Ga₄As₂BiP (No. 82) / PET-OMat-S (machine-learned potential) (remark: without LO-TO splitting) / maximum zone-center phonon frequency (no LO-TO splitting): 308 cm-1
Al₃InSe₄ (No. 221), ε_[110] = -0.8%, uniaxial / PET-MAD-S 1.6 (machine-learned potential) (remark: without LO-TO splitting) / maximum zone-center phonon frequency (no LO-TO splitting): 194 cm-1